Calculations on samarium incorporated on the bismuth sublattice in Bi2MgO4 (C2/m) (under the most favorable growth conditions for the defect) with r²SCAN with HSE06 band edges yield a formation energy at the VBM for charge state +2 of 0.48 eV, a formation energy at the VBM for charge state +1 of 0.32 eV and a formation energy at the VBM for charge state 0 of 0.88 eV.